Computed values

Co-rich antiphase boundary on (1 1 1) with displacement vector 1/2[1 0 0] in fluorite CoSi2
functional: DFT-r2SCAN
excess volume per area (against the perfect crystal with as many atoms): -0.42 Å
d_min(Si-Si): 2.61 Å
nearest-neighbour Si–Co spacing (minimum): 2.21 Å
d_min(Co-Co): 2.60 Å

asymmetric 48.2° grain boundary (5 -7 1)/(-1 -1 1) (Σ15) in bcc Mo
functional: DFT-r2SCAN
area-normalised excess volume: 0.23 Å
d_min(Mo-Mo): 2.41 Å

asymmetric 8.2° tilt grain boundary about [0001], (1 -2 1 0)/(3 -8 5 0) in hcp Ru
functional: DFT-r2SCAN
remark: a lower structure may exist
area-normalised excess volume: 0.17 Å
d_min(Ru-Ru): 2.20 Å

asymmetric 35.4° grain boundary (1 -4 1)/(-11 -4 5) (Σ27) in bcc W
functional: DFT-r2SCAN
area-normalised excess volume: 0.29 Å
d_min(W-W): 2.55 Å

antiphase boundary on (0 1 1) with displacement vector 1/2[1 0 0] in fluorite AuAl2
functional: DFT-r2SCAN
area-normalised excess volume: 0.02 Å
d_min(Al-Al): 2.73 Å
nearest-neighbour Al–Au spacing (minimum): 2.58 Å
d_min(Au-Au): 3.09 Å

a fault with a vector of about [0.44 -0.38 0.5], which began as the Ni-rich antiphase boundary on (2 1 0) with displacement vector 1/2[1 -1 1] in CsCl-type NiAl
functional: DFT-r2SCAN
remark: it slid to another displacement vector as it relaxed
excess volume per area (against the perfect crystal with as many atoms): -0.08 Å
d_min(Al-Al): 2.68 Å
nearest-neighbour Al–Ni spacing (minimum): 2.38 Å
d_min(Ni-Ni): 2.48 Å

Al-rich antiphase boundary on (1 0 0) with displacement vector 1/2[1 -1 0] in L12 Al3Lu
functional: DFT-r2SCAN
excess volume per area (against the perfect crystal with as many atoms): -0.05 Å
d_min(Al-Al): 2.82 Å
nearest-neighbour Al–Lu spacing (minimum): 2.94 Å
d_min(Lu-Lu): 4.16 Å

the asymmetric 73° grain boundary (-1 0 4)/(2 0 1) in D022 Al3Ti
functional: DFT-r2SCAN
area-normalised excess volume: 0.23 Å
d_min(Al-Al): 2.50 Å
nearest-neighbour Al–Ti spacing (minimum): 2.62 Å
d_min(Ti-Ti): 3.35 Å